Simulation summary

1. monoclinic hafnium dioxide in P21/c, no. 14, Br dopant on an O site (Br(O)), oxygen site having 3 hafnium neighbours, mean distance 2.08 Å, excess of spin-up over spin-down worth 1 μB at charge 0 and 0 μB at charge -1: HISS (remark: the host also self-traps holes; such values missed their lab check) emission width at 0 K (hole capture at charge -1) 0.47 eV
2. the reaction Al(CH3CH(CH2)CH3)3* → Al(CH3CH(CH2)CH3)2* + CH3CH(CH2)CH3* on Al/Ni-terminated NiAl(110) precovered with 3.0 (Cp) per nm², 1.64 nm² cell: optB88-vdW//rev-vdW-DF2 (remark: the same calculation in rev-vdW-DF2 missed its lab check on clean surfaces' barriers; it may split as it lands; the barrier may be too high, as the path starts above the reactants' lowest state; the saddle has no imaginary mode on a rigid slab) activation barrier from the adsorbed reactant 1.68 eV
3. GaAs (space group F-43m) doped with Cd to 1.4×10²¹ cm⁻³ (6.25% substitution of Ga), periodic charge-neutral doping, pristine r2SCAN lattice constants, SOC not included: TASK on r2SCAN geometries (remark: not checked against measurements) Fermi level below the valence band edge (undoped host with as many holes in rigid bands) 0.364 eV, density of states at the Fermi level (undoped host with as many holes in rigid bands) 6.1e+21 per eV per cm³
4. N vacancy near the interface of Si3N4 on the polar faces of Al0.25Ga0.75N, 1.5 Å into the amorphous Si3N4 from interface 1, the metal face, (0001), of Al0.25Ga0.75N against Si3N4, total charge +2, reaction: H in the N vacancy → the vacancy + H on a nearby anion: r2SCAN + harmonic transition-state theory (remark: one path at one site in one model; only H's modes are counted; no tunnelling; not checked against measurements) kinetic isotope effect on the forward rate, hydrogen over deuterium (at 125 °C) 2.4, kinetic isotope effect on the forward rate, hydrogen over deuterium (at 400 °C) 1.8, kinetic isotope effect on the reverse rate, hydrogen over deuterium (at 125 °C) 5.1, kinetic isotope effect on the reverse rate, hydrogen over deuterium (at 400 °C) 2.7
5. CNH(ads) on RhAl(110) with Al/Rh termination: RPBE//rev-vdW-DF2 (remark: the same calculation in rev-vdW-DF2 missed its lab check) formation energy (against CH4(g), NH3(g) and H2(g)) 2.29 eV
6. wurtzite ZnO in P63mc, As on O's site, charge -1, atom: Zn with 3 O at 1.99 Å and 1 As at 2.28 Å, 2.3 Å from the defect: r²SCAN Bader charge of Zn (ground state) 1.03 e, change in the Bader charge of Zn (from the perfect crystal) -0.24 e
7. atomic H adsorbed on Ru(0001) precovered with 2.5 (Cp) per nm², 1.59 nm² cell: RPBE//rev-vdW-DF2 (remark: the same calculation in rev-vdW-DF2 missed its lab check on clean surfaces; the clean surface's cell may differ in width) change in adsorption energy from the clean surface (positive if weaker) -0.06 eV
8. MoO2Cl2 on the 0.5 ML threefold-O (2×1) precovered Mo(110) surface, coverage 0.89 × 10¹⁴ cm⁻², molecular state: rev-vdW-DF2 (remark: not checked against measurements; partly dissociated, with a bond stretched by over 18%) adsorption energy (negative if bound) -2.13 eV